GGA-PBEsol run on cubic PbS2 [Pa-3, No. 205] finished: lattice constant a = 6.855 Å, density = 5.594 g/cm³, mean distance to the nearest neighbour = 2.371 Å
r²SCAN run on monoclinic W3RuCN [C2, No. 5] finished: lattice constant a = 5.814 Å, lattice constant b = 8.682 Å, lattice constant c = 4.058 Å, density = 15.36 g/cm³, mean distance to the nearest neighbour = 2.070 Å, mean distance from W to its 3 nearest neighbours = 2.119 Å